DFT results

gaseous SbH2Me⁺, doublet, cation of: dihydrido(methyl)antimony | ωB97X-D3(BJ) | Sb–H distance (center to ligand) 1.674 Å | internuclear separation R(Sb–C) 2.106 Å | C-Sb-H bond angle 111 degrees | ∠H–Sb–H 107 degrees
gaseous SbH2(OiPr), name: dihydrido(isopropoxo)antimony | ωB97X-D3(BJ) | Sb–H distance (center to ligand) 1.716 Å | internuclear separation R(Sb–O) 1.951 Å | ∠H–Sb–H 90 degrees | smallest H–Sb–O valence angle 96 degrees | θ<sub>max</sub>(H–Sb–O) 97 degrees
gaseous SbH2Cl, name: chlorodihydridoantimony | ωB97X-D3(BJ) | Sb–H distance (center to ligand) 1.703 Å | internuclear separation R(Sb–Cl) 2.344 Å | Cl-Sb-H bond angle 94 degrees | ∠H–Sb–H 91 degrees
gaseous SbH2Ph | PBE0-D3(BJ) | coordination bond length Sb-H, central atom to ligand 1.712 Å | coordination bond length Sb-C, central atom to ligand 2.146 Å | IAO charge on the central Sb 0.42 e | Bader charge of the central Sb atom 1.03 e
gaseous SbH2(SiMe3) | PBE0-D3(BJ) | coordination bond length Sb-H, central atom to ligand 1.710 Å | coordination bond length Sb-Si, central atom to ligand 2.587 Å | IAO charge on the central Sb 0.09 e | Bader charge of the central Sb atom 0.47 e